DFT results

At the r2SCAN+rVV10 level, the BaInSiH(01-12) surface in P3m1 (remark: may be polar) shows a surface energy per unit area of 0.92 J/m².
According to DFT-r2SCAN, the LiMo₂Ni₇(001) surface in C2/m (non-spin-polarized) has a surface energy per unit area of 0.90 J/m².
At the DFT-PBE level, the Heusler LaAu₂In(331) surface in Fm-3m shows a surface energy per unit area of 0.79 J/m².
At the r2SCAN+D4 level, the YI₃(10-17) surface in R-3 shows a surface energy per unit area of 0.16 J/m².
At the DFT-PBE level, the ThBi(111) surface in Pm-3m shows a surface energy per unit area of 0.77 J/m².
At the DFT-PBE level, the BaTh₄Ir₅(010) surface in Cmcm shows a surface energy per unit area of 0.15 J/m².
According to DFT-r2SCAN, the RbLa₂H₂S₂(0001) surface in P-3m1 has a surface energy per unit area of 0.50 J/m².
At the DFT-r2SCAN level, the KAc₄As₂Te₃(0001) surface in R-3m (terminated at a different atomic plane) shows a surface energy per unit area of 0.61 J/m².
According to r2SCAN+rVV10, the Ba₂PdO₂Cl₂(001) surface in I4/mmm has a surface energy per unit area of 0.29 J/m².
According to DFT-PBE, the (100) surface of YAc3 in Pm-3m has a surface energy per unit area of 0.71 J/m².
According to DFT-r2SCAN, the ScMo₃(100) surface in Pm-3n has a surface energy per unit area of 2.18 J/m².
At the DFT-r2SCAN level, the rock-salt ThN(311) surface in Fm-3m shows a surface energy per unit area of 1.54 J/m².
At the DFT-r2SCAN level, the BaAcTe₂(10-17) surface in R-3m shows a surface energy per unit area of 0.52 J/m².
At the r2SCAN+rVV10 level, the (110) surface of TiNiAs in F-43m (no spin) shows a surface energy per unit area of 1.44 J/m².
At the DFT-PBE level, the BaCuAs(10-12) surface in P6₃/mmc shows a surface energy per unit area of 0.55 J/m².
At the r2SCAN+rVV10 level, the CsTlF₂(10-1) surface in P2₁/c shows a surface energy per unit area of 0.20 J/m².